Simulation summary

* surface reaction MoBr4* + B* ⟶ MoBr3* + BBr* on the Mo(110) slab: harmonic transition-state theory on RPBE//rev-vdW-DF2 (remark: only an estimate, as no saddle converged; a reactant or product has no intact minimum; further bonds break past the saddle) log10 of the forward rate constant in s⁻¹ (200 °C, per site at unit coverages) 3.2, log10 of the forward rate constant in s⁻¹ (300 °C, per site at unit coverages) 4.8, log10 of the forward rate constant in s⁻¹ (400 °C, per site at unit coverages) 6.0
* dissociation step *Al(C2H5)2F → *Al(C2H5)F + *C2H5 on the (110) facet of NiAl terminated by both Al and Ni: harmonic transition-state theory on RPBE//rev-vdW-DF2 log10 of the forward rate constant in s⁻¹ (200 °C) 8.3, log10 of the forward rate constant in s⁻¹ (300 °C) 9.0, log10 of the forward rate constant in s⁻¹ (400 °C) 9.4, log10 of the backward rate constant in s⁻¹ (300 °C, per site at unit coverages) 9.2, log10 of the reaction probability per collision from the gas (300 °C) -5.8
* reaction Sc(CH3CH(CH2)CH3)Br2* → Sc(CH3C(CH2)CH3)Br2* + H* on Al/Sc-terminated Al3Sc(111): harmonic transition-state theory on r2SCAN+rVV10//rev-vdW-DF2 (remark: the same calculation in rev-vdW-DF2 missed its lab check on barriers; the barrier may be too low, as DFT didn't follow the whole path) log10 of the forward rate constant in s⁻¹ (200 °C) 7.6, log10 of the forward rate constant in s⁻¹ (300 °C) 8.6, log10 of the forward rate constant in s⁻¹ (400 °C) 9.2, log10 of the backward rate constant in s⁻¹ (300 °C, per site at unit coverages) 6.2
* Si-transfer step from adsorbed SiSiSi to the Ir(111) surface, SiSiSi* → Si2* + Si*: harmonic transition-state theory on r2SCAN+rVV10//rev-vdW-DF2 (remark: the same calculation in rev-vdW-DF2 missed its lab check on barriers; an adsorbate's atoms are at most weakly bonded to each other; the barrier may be too low, as DFT didn't follow the whole path; a reactant or product has no intact minimum) log10 of the forward rate constant in s⁻¹ (200 °C) 8.3, log10 of the forward rate constant in s⁻¹ (300 °C) 9.1, log10 of the forward rate constant in s⁻¹ (400 °C) 9.6
* the reaction CH3NH2* → CH3NH* + H* on Rh(111): harmonic transition-state theory on rev-vdW-DF2 (remark: this method missed its lab check on barriers) log10 of the forward rate constant in s⁻¹ (200 °C) 1.8, log10 of the forward rate constant in s⁻¹ (300 °C) 3.9, log10 of the forward rate constant in s⁻¹ (400 °C) 5.3, log10 of the backward rate constant in s⁻¹ (300 °C, per site at unit coverages) 4.0, log10 of the reaction probability per collision from the gas (300 °C) -1.6
* NH* → H* + N* on NH-precovered Ru(0001) (9.8 NH/nm²), 1.02 nm² cell: harmonic transition-state theory on RPBE//rev-vdW-DF2 (remark: the layer rearranges into a higher form than its reference, and a lower one may exist) log10 of the forward rate constant in s⁻¹ (200 °C) 2.5, log10 of the forward rate constant in s⁻¹ (300 °C) 4.4, log10 of the forward rate constant in s⁻¹ (400 °C) 5.8, log10 of the backward rate constant in s⁻¹ (300 °C, per site at unit coverages) 6.9
* SiH2I2* → SiHI2* + H* on the Si-terminated tetragonal MoSi2(112) surface: harmonic transition-state theory on RPBE//rev-vdW-DF2 (remark: the reactant is unbound in this method, so this means little) log10 of the forward rate constant in s⁻¹ (200 °C) 9.6, log10 of the forward rate constant in s⁻¹ (300 °C) 10.2, log10 of the forward rate constant in s⁻¹ (400 °C) 10.5
* rhodium–ligand bond scission Rh(CH3NC(CH3)NCH2)* → Rh* + CH3NC(CH3)NCH2* on Al/Rh-terminated RhAl(110): harmonic transition-state theory on r2SCAN+rVV10//rev-vdW-DF2 (remark: the same calculation in rev-vdW-DF2 missed its lab check on barriers; an earlier saddle may be higher) log10 of the forward rate constant in s⁻¹ (200 °C) 8.0, log10 of the forward rate constant in s⁻¹ (300 °C) 8.7, log10 of the forward rate constant in s⁻¹ (400 °C) 9.3, log10 of the backward rate constant in s⁻¹ (300 °C, per site at unit coverages) 9.1
* the reaction IrH* → Ir* + H* on Al/Ir-terminated IrAl(110): harmonic transition-state theory on optB88-vdW//rev-vdW-DF2 (remark: the same calculation in rev-vdW-DF2 missed its lab check on barriers) log10 of the forward rate constant in s⁻¹ (200 °C) 12.7, log10 of the forward rate constant in s⁻¹ (300 °C) 12.8, log10 of the forward rate constant in s⁻¹ (400 °C) 12.8, log10 of the backward rate constant in s⁻¹ (300 °C, per site at unit coverages) 11.5
* the reaction CH3CH2CH2* → CH3CHCH2* + H* on Co(0001): harmonic transition-state theory on rev-vdW-DF2 (remark: this method missed its lab check on barriers) log10 of the forward rate constant in s⁻¹ (200 °C) 12.2, log10 of the forward rate constant in s⁻¹ (300 °C) 12.3, log10 of the forward rate constant in s⁻¹ (400 °C) 12.4, log10 of the backward rate constant in s⁻¹ (300 °C, per site at unit coverages) 8.5
* reaction C2* → 2 C* on Si-terminated HfSi(210) (axes b < c < a): harmonic transition-state theory on optB88-vdW//rev-vdW-DF2 (remark: the same calculation in rev-vdW-DF2 missed its lab check on barriers; the saddle has no imaginary mode on a rigid slab; the surface itself rearranges) log10 of the forward rate constant in s⁻¹ (200 °C) -2.4, log10 of the forward rate constant in s⁻¹ (300 °C) 0.4, log10 of the forward rate constant in s⁻¹ (400 °C) 2.3
* NHN* → N2* + H* on the Mo/N-terminated β-Mo2N(001) surface: harmonic transition-state theory on RPBE//rev-vdW-DF2 log10 of the forward rate constant in s⁻¹ (200 °C) 4.8, log10 of the forward rate constant in s⁻¹ (300 °C) 6.3, log10 of the forward rate constant in s⁻¹ (400 °C) 7.4, log10 of the backward rate constant in s⁻¹ (300 °C, per site at unit coverages) 2.9
* H-transfer step from adsorbed CH2CHCHCHCHCH to the Cu(111) surface, CH2CHCHCHCHCH* → CH2CHCHCCHCH* + H*: harmonic transition-state theory on r2SCAN+rVV10//rev-vdW-DF2 (remark: the same calculation in rev-vdW-DF2 missed its lab check on barriers) log10 of the forward rate constant in s⁻¹ (200 °C) 2.6, log10 of the forward rate constant in s⁻¹ (300 °C) 4.4, log10 of the forward rate constant in s⁻¹ (400 °C) 5.7, log10 of the backward rate constant in s⁻¹ (300 °C, per site at unit coverages) 6.7
* the reaction Ti(CH2)* → Ti* + CH2* on Al-terminated Al3Ti(110): harmonic transition-state theory on RPBE//rev-vdW-DF2 (remark: the program warned about an electronic state) log10 of the forward rate constant in s⁻¹ (200 °C) 5.3, log10 of the forward rate constant in s⁻¹ (300 °C) 6.7, log10 of the forward rate constant in s⁻¹ (400 °C) 7.6, log10 of the backward rate constant in s⁻¹ (300 °C, per site at unit coverages) 11.6
* elementary step Ti(NH2)I2* + H* → Ti(NH2)I* + HI* on N/Ti-terminated TiN(100): harmonic transition-state theory on rev-vdW-DF2 (remark: this method missed its lab check on barriers; only an estimate, as no saddle converged) log10 of the forward rate constant in s⁻¹ (200 °C, per site at unit coverages) -5.5, log10 of the forward rate constant in s⁻¹ (300 °C, per site at unit coverages) -2.1, log10 of the forward rate constant in s⁻¹ (400 °C, per site at unit coverages) 0.2, log10 of the backward rate constant in s⁻¹ (300 °C, per site at unit coverages) 13.0
* elementary step TiBr4* + AlI2* → AlBrI2* + TiBr3* on the Al-terminated (110) surface of γ-TiAl: harmonic transition-state theory on optB88-vdW//rev-vdW-DF2 (remark: the same calculation in rev-vdW-DF2 missed its lab check on barriers; further bonds break past the saddle) log10 of the forward rate constant in s⁻¹ (200 °C, per site at unit coverages) 10.0, log10 of the forward rate constant in s⁻¹ (300 °C, per site at unit coverages) 10.5, log10 of the forward rate constant in s⁻¹ (400 °C, per site at unit coverages) 10.8, log10 of the backward rate constant in s⁻¹ (300 °C, per site at unit coverages) 12.0
* the reaction Ti(CH3)2Cp2* → Ti(CH2)(CH3)Cp2* + H* on Si-terminated TiSi(210) (axes b < c < a): harmonic transition-state theory on r2SCAN+rVV10//rev-vdW-DF2 (remark: the same calculation in rev-vdW-DF2 missed its lab check on barriers; the barrier may be too low, as DFT didn't follow the whole path) log10 of the forward rate constant in s⁻¹ (200 °C) 2.4, log10 of the forward rate constant in s⁻¹ (300 °C) 4.1, log10 of the forward rate constant in s⁻¹ (400 °C) 5.4, log10 of the backward rate constant in s⁻¹ (300 °C, per site at unit coverages) 1.3, log10 of the reaction probability per collision from the gas (300 °C) -4.1
* formation of cyclo[CH(Si)CHCHCHCH]* and H* from cyclo[CH(SiH)CHCHCHCH]* on the CoSi2(110) facet with Co/Si termination: harmonic transition-state theory on RPBE//rev-vdW-DF2 (remark: the saddle has no imaginary mode on a rigid slab) log10 of the forward rate constant in s⁻¹ (200 °C) 13.0, log10 of the forward rate constant in s⁻¹ (300 °C) 13.1, log10 of the forward rate constant in s⁻¹ (400 °C) 13.1, log10 of the backward rate constant in s⁻¹ (300 °C, per site at unit coverages) 5.9
* RuH2(PF3)_ads → RuH(PF3)_ads + H_ads on aluminum-terminated RuAl(100): harmonic transition-state theory on RPBE//rev-vdW-DF2 log10 of the forward rate constant in s⁻¹ (200 °C) 2.5, log10 of the forward rate constant in s⁻¹ (300 °C) 4.5, log10 of the forward rate constant in s⁻¹ (400 °C) 5.9, log10 of the backward rate constant in s⁻¹ (300 °C, per site at unit coverages) 10.0
* the reaction NH2* → NH* + H* on N-terminated ε-TaN(10-11): harmonic transition-state theory on optB88-vdW//rev-vdW-DF2 (remark: the same calculation in rev-vdW-DF2 missed its lab check on barriers) log10 of the forward rate constant in s⁻¹ (200 °C) 3.6, log10 of the forward rate constant in s⁻¹ (300 °C) 5.3, log10 of the forward rate constant in s⁻¹ (400 °C) 6.5, log10 of the backward rate constant in s⁻¹ (300 °C, per site at unit coverages) -1.6
* SiH3SiH2(ads) → SiH3(ads) + SiH2(ads) on Ni(111): harmonic transition-state theory on rev-vdW-DF2 (remark: this method missed its lab check on barriers; the path may rise further; a lower path, on which other bonds change too, may exist; only an estimate, as no saddle converged; further bonds break past the saddle) log10 of the forward rate constant in s⁻¹ (200 °C) 7.2, log10 of the forward rate constant in s⁻¹ (300 °C) 8.0, log10 of the forward rate constant in s⁻¹ (400 °C) 8.6, log10 of the backward rate constant in s⁻¹ (300 °C, per site at unit coverages) -2.4
* elementary step CH3CCHCCH* → CH2CCHCCH* + H* at the Al/Co-terminated (110) surface of CoAl: harmonic transition-state theory on RPBE//rev-vdW-DF2 log10 of the forward rate constant in s⁻¹ (200 °C) 3.7, log10 of the forward rate constant in s⁻¹ (300 °C) 5.2, log10 of the forward rate constant in s⁻¹ (400 °C) 6.3, log10 of the backward rate constant in s⁻¹ (300 °C, per site at unit coverages) 3.1
* MoF3_ads → MoF2_ads + F_ads on silicon-terminated Mo5Si3(110): harmonic transition-state theory on rev-vdW-DF2 (remark: this method missed its lab check on barriers) log10 of the forward rate constant in s⁻¹ (200 °C) 10.9, log10 of the forward rate constant in s⁻¹ (300 °C) 11.3, log10 of the forward rate constant in s⁻¹ (400 °C) 11.6, log10 of the backward rate constant in s⁻¹ (300 °C, per site at unit coverages) 7.5
* breakdown of Al(C2H5)Cl2 already adsorbed on Al-terminated θ-CuAl2(001) into co-products AlCl2* and C2H5*: harmonic transition-state theory on RPBE//rev-vdW-DF2 log10 of the forward rate constant in s⁻¹ (200 °C) 3.9, log10 of the forward rate constant in s⁻¹ (300 °C) 5.4, log10 of the forward rate constant in s⁻¹ (400 °C) 6.4, log10 of the backward rate constant in s⁻¹ (300 °C, per site at unit coverages) 5.5, log10 of the reaction probability per collision from the gas (300 °C) -5.2
* the reaction Si2Cl6* → 2 SiCl3* on Si-terminated NbSi2(10-12): harmonic transition-state theory on r2SCAN+rVV10//rev-vdW-DF2 (remark: the same calculation in rev-vdW-DF2 missed its lab check on barriers; the path may rise further; only an estimate, as no saddle converged) log10 of the forward rate constant in s⁻¹ (200 °C) 8.7, log10 of the forward rate constant in s⁻¹ (300 °C) 9.3, log10 of the forward rate constant in s⁻¹ (400 °C) 9.7, log10 of the backward rate constant in s⁻¹ (300 °C, per site at unit coverages) -1.0, log10 of the reaction probability per collision from the gas (300 °C) -3.4
* reaction cyclo[CH2CH2CH2CHCHCH]* → chd* + H* on Si-terminated C54-TiSi2(111), chd: 1,3-cyclohexadiene: harmonic transition-state theory on rev-vdW-DF2 (remark: this method missed its lab check on barriers) log10 of the forward rate constant in s⁻¹ (200 °C) 4.7, log10 of the forward rate constant in s⁻¹ (300 °C) 6.2, log10 of the forward rate constant in s⁻¹ (400 °C) 7.3, log10 of the backward rate constant in s⁻¹ (300 °C, per site at unit coverages) 9.4
* H-transfer step from adsorbed CH2C(CH)O to the Pt(111) surface, CH2C(CH)O* → CH2C(C)O* + H*: harmonic transition-state theory on RPBE//rev-vdW-DF2 log10 of the forward rate constant in s⁻¹ (200 °C) 8.2, log10 of the forward rate constant in s⁻¹ (300 °C) 9.1, log10 of the forward rate constant in s⁻¹ (400 °C) 9.7, log10 of the backward rate constant in s⁻¹ (300 °C, per site at unit coverages) 7.9
* N transfer from adsorbed HfNCl2 to the Hf/N-terminated HfN(100) surface to give HfCl2* and N*: harmonic transition-state theory on RPBE//rev-vdW-DF2 (remark: the program warned about an electronic state) log10 of the forward rate constant in s⁻¹ (200 °C) -20.2, log10 of the forward rate constant in s⁻¹ (300 °C) -14.4, log10 of the forward rate constant in s⁻¹ (400 °C) -10.4, log10 of the backward rate constant in s⁻¹ (300 °C, per site at unit coverages) 6.1
* Si3H8* → SiH3SiH2* + SiH3* over the Si-terminated (011) facet of RhSi (MnP-type structure, b < a < c): harmonic transition-state theory on optB88-vdW//rev-vdW-DF2 (remark: the same calculation in rev-vdW-DF2 missed its lab check on barriers; it probably has a faster way to split; only an estimate, as no saddle converged) log10 of the forward rate constant in s⁻¹ (200 °C) 6.2, log10 of the forward rate constant in s⁻¹ (300 °C) 7.6, log10 of the forward rate constant in s⁻¹ (400 °C) 8.5, log10 of the reaction probability per collision from the gas (300 °C) -3.7
* SiBr2Cl2_ads → SiBr2Cl_ads + Cl_ads on silicon-terminated TaSi2(10-12): harmonic transition-state theory on RPBE//rev-vdW-DF2 (remark: the reactant is unbound in this method, so this means little) log10 of the forward rate constant in s⁻¹ (200 °C) 2.5, log10 of the forward rate constant in s⁻¹ (300 °C) 4.2, log10 of the forward rate constant in s⁻¹ (400 °C) 5.4
* fragmentation of adsorbed SiFCH3 into CH3 and SiF adspecies on Si-terminated NiSi2(111): harmonic transition-state theory on r2SCAN+rVV10//rev-vdW-DF2 (remark: the same calculation in rev-vdW-DF2 missed its lab check on barriers) log10 of the forward rate constant in s⁻¹ (200 °C) -0.3, log10 of the forward rate constant in s⁻¹ (300 °C) 1.9, log10 of the forward rate constant in s⁻¹ (400 °C) 3.5, log10 of the backward rate constant in s⁻¹ (300 °C, per site at unit coverages) 0.5
* elementary step CH2N* → CH2* + N* at the Co/Si-terminated (100) surface of CoSi: harmonic transition-state theory on RPBE//rev-vdW-DF2 log10 of the forward rate constant in s⁻¹ (200 °C) -2.6, log10 of the forward rate constant in s⁻¹ (300 °C) 0.2, log10 of the forward rate constant in s⁻¹ (400 °C) 2.2, log10 of the backward rate constant in s⁻¹ (300 °C, per site at unit coverages) 3.0